DFT results

With DFT (r2SCAN), we obtain for YAgGe (space group P-62m) a unit cell dimension a of 7.141 angstrom, a lattice parameter c of 4.210 angstrom, a volumetric mass density of 7.218 g/cm³ and an average nearest-neighbor distance of 2.808 angstrom.
Calculations on defect chalcopyrite mercury gallium selenide with MS2 yield an orientationally averaged effective hole mass (harmonic average) of 0.272 m_e.
Calculations on rhombohedral NbTi$_2$N$_2$ (space group R3m, #160) with DFT (LDA) yield a N(E) within ~0.2 eV of E$_F$ of 0.419 states/eV per atom.
Calculations on a 2D sheet of GeCrTe$_3$ (+1.2% in-plane biaxial strain) with DFT (LDA) yield a net spin moment of 0.60 Bohr magnetons per atom.
Calculations on ThCr2Si2-type Pd$_2$SrSb$_2$ ((001) in-plane biaxial strain of +1.5%, no out-of-plane cell relaxation) with DFT (r2SCAN) yield a N(E) within ~0.2 eV of E$_F$ of 0.364 states/eV per atom.
With MACE-MPA-0 (machine-learned potential), we obtain for tetragonal BaPbO3 (space group I4/mcm) a formation energy from the elements of -1.85 eV atom⁻¹.
With revPBE+D3(BJ), we obtain for chalcopyrite CuAlS2 (space group I-42d) (+2% uniaxial strain along [100]) an orientationally averaged effective hole mass (harmonic average) of 0.749 m_e. Experiment gives unstrained CuAlS2 (I-42d) a hole mass of 1.1 m_e (single crystal, heavy holes, topmost valence band V1, from exciton translation mass 1.0-1.3, exciton reflectivity analysis).
Calculations on rhombohedral GeAs$_2$S$_2$Te$_2$ (space group R$\bar{3}$m, #166) with vdW-DF2 (remark: doubtful) yield a N(E) within ~0.2 eV of E$_F$ of 0.072 states/eV per atom.
With PBE+D3(BJ), we obtain for tetragonal CuSnO$_2$ (space group P4mm, #99) (under 4 GPa) an average volume per atom of 13.4 Å3/atom.
With DFT (r2SCAN), we obtain for monoclinic ordered Mg$_{0.25}$Zn$_{0.75}$O (space group Pm, #6) an average volume per atom of 11.9 Å3/atom.
With DFT (LDA), we obtain for cubic W$_7$Ru (space group Im$\bar{3}$m, #229) a N(E) within ~0.2 eV of E$_F$ of 0.724 states/eV per atom.
Calculations on HAsTe3 (space group R-3) (at 0.5 GPa) with PBE+D3(BJ) yield an average volume per atom of 22.4 Å3/atom.
With revPBE, we obtain for Ba4ZrTiSn2O12 (space group I4/mmm) a conduction-band effective mass of 0.31 m_e.
Calculations on Ru2NiSi6 (space group Immm) with SevenNet-l3i5 (machine-learned potential) (remark: without LO-TO splitting) yield a top zone-centre optical mode of 428 cm-1.
With WC, we obtain for cubic AuCa$_2$N (space group Fm$\bar{3}$m, #225) (under 5 GPa) (remark: doubtful: the gap is so narrow that the bands may be inverted) an orientationally averaged effective hole mass (harmonic average) of 0.228 m_e.
Calculations on tetragonal Bi$_2$O$_2$Se (bismuth oxyselenide) (space group I4/mmm, #139) (ε_[001] = -2.4%, uniaxial) with MS2 yield an E$_{strained}$ − E$_{unstrained}$ of 3.939 meV/atom and a σ (uniaxial, tension positive) of -2.676 GPa.
Calculations on orthorhombic PbCu$_2$P$_2$Cl$_2$ (space group Fmm2, #42) with TPSS yield a calculated bandgap energy of 0.00 eV.
Calculations on tetragonal Y$_2$PCl$_3$ (space group P4/mmm, #123) (under biaxial strain of -0.75% in the (100) plane) with DFT-PBEsol (remark: doubtful) yield a N(E) within ~0.2 eV of E$_F$ of 0.234 states/eV per atom.
With DFT-PBE, we obtain for CuInSSe (space group R3m) (+1% uniaxial strain along [11-20], other dimensions held) an E$_{strained}$ − E$_{unstrained}$ of 0.472 meV/atom and a σ (uniaxial, tension positive) of 0.905 GPa.
Calculations on monoclinic MnI$_2$ (manganese(II) iodide) (space group C2/m, #12) (ε_[010] = +1.6%, uniaxial) with hybrid DFT (HSE06) yield a net spin moment of 0.00 Bohr magnetons per atom.
With MACE-MPA-0 (machine-learned potential), we obtain for TiC (space group P63/mmc) (remark: without LO-TO splitting) a top zone-centre optical mode of 604 cm-1.
With DFT (r2SCAN), we obtain for TiVSiGe (space group Pmm2) (remark: doubtful: it relaxed to a cell whose proportions differ from the given one's by over 8%) a N(E) within ~0.2 eV of E$_F$ of 0.536 states/eV per atom.
With PBE+SOC, we obtain for MoReP2 (space group P-3m1) a N(E) within ~0.2 eV of E$_F$ of 0.505 states/eV per atom.
With RPBE, we obtain for rhombohedral AlScBi$_2$O$_6$ (space group R3, #146) (remark: doubtful) an orientationally averaged effective hole mass (harmonic average) of 1.814 m_e.